First-principles data

r²SCAN predicts that Cu2LaSbSn in P4/nmm, No. 129 has a Drude plasma frequency of 2.75 eV, a Fermi velocity vF (rms) of 7.46 ×10⁵ m/s, a ρ·λ of 54.3 ×10⁻¹⁶ Ω m², a minimum plasma frequency of 1.20 eV, a Drude plasma energy (maximum over directions) of 3.26 eV and an electrical resistivity times electron mean free path (ρ·λ) for transport along the best axis of 40.8 ×10⁻¹⁶ Ω m².

r²SCAN gives Mg3PdIn3 in P63/mmc a Drude plasma frequency of 5.77 eV, a Fermi velocity vF (rms) of 9.32 ×10⁵ m/s, a ρ·λ of 14.3 ×10⁻¹⁶ Ω m², a minimum plasma frequency of 5.35 eV, a Drude plasma energy (maximum over directions) of 6.52 eV and an electrical resistivity times electron mean free path (ρ·λ) for transport along the best axis of 11.8 ×10⁻¹⁶ Ω m².

r²SCAN predicts that Hf4GeAs3 in P-3m1 has a formation energy per atom of -1.05 eV per atom.

r²SCAN gives AuLi3Na2O4 in C2/m, No. 12 a distance to the convex hull of 24 meV per atom, a cohesive energy (E_coh) of 3.66 eV per atom, a density of 4.62 g/cm3 and a spin-orbit-corrected formation energy per atom of -1.501 eV per atom.

r²SCAN gives NbO6TiY in P2_1/c, No. 14 a ΔE(VB1–VB2) of 0.00 eV.

r²SCAN gives Ba5Au2Ga in I4/mcm a Ga-site Vzz of 0.42 ×10²¹ V/m², an EFG asymmetry parameter η at the Ga site of 0.00, a Ga NQCC (absolute value) of 1.75 MHz and a highest zero-field quadrupole resonance frequency of the Ga nuclei of 0.875 MHz.

In experiments on BaClNO3 (Pnma), the density is 4.64 g/cm³ (X-ray density, X-ray diffraction). r²SCAN predicts that BaClNO3 in Pnma, No. 62 has a rigidity modulus of 16.1 GPa, a tensile modulus of 42.1 GPa, a lateral contraction ratio ν of 0.31, a density of 3.94 g/cm3, a bulk modulus (K) of 35.3 GPa and a universal anisotropy of 0.46.

r2SCAN+U predicts that O9PuRb2Si3 in P6_3/m, No. 176 has a mean net atomic charge of Rb from Bader analysis of 0.89 e, a mean net atomic charge of Pu from Bader analysis of 2.63 e, a mean net atomic charge of Si from Bader analysis of 3.32 e and a mean net atomic charge of O from Bader analysis of -1.60 e.

r²SCAN gives AgO6Sr5 in C2/m, No. 12 an Ag-site Vzz of -7.16 ×10²¹ V/m² and an EFG asymmetry parameter η at the Ag site of 0.09.

r²SCAN gives Pd2Rh3 in R-3m, No. 166 a computed electronic band gap of 0.00 eV.

r2SCAN+rVV10 predicts that CsRb2KI4 in P2/m has a Cs-site Vzz of -1.42 ×10²¹ V/m², an EFG asymmetry parameter η at the Cs site of 0.23, a Cs NQCC (absolute value) of 0.118 MHz, a highest zero-field quadrupole resonance frequency of the Cs nuclei of 0.025 MHz, a K-site Vzz of 0.21 ×10²¹ V/m² and an EFG asymmetry parameter η at the K site of 0.34.

r²SCAN predicts that Al2Fe2HfIr2Ti in P-4m2, No. 115 has a cohesive energy with SOC of 5.72 eV per atom.